r²SCAN+rVV10 predicts that the reaction O-H* + Fe(iPr-amd)2 → O-Fe(iPr-amd)* + HiPr-amd (first ligand exchange; iPr-amd = N,N'-diisopropylacetamidinato) on hydroxylated α-Al2O3(0001) with 15.3 bridging OH/nm² (1.37 nm² surface cell) has a zero-point vibrational contribution to ΔE_ads in the pre-reaction state of -0.01 eV and a zero-point vibrational energy (ZPVE) correction to the reaction energy between separated reactants and separated products of 0.02 eV. r²SCAN+rVV10 predicts that the reaction Al(CH3)3(g) → Al(CH3)2* + CH3* (dissociative adsorption) at the two atoms of one dimer (bare Ge and bare Ge) on otherwise H-covered Ge(001)-2×1 (2.56 nm² cell) has a zero-point vibrational contribution to ΔE_ads in the pre-reaction state of 0.04 eV and a ZPE correction to the reaction energy, separated reactants → product of 0.09 eV.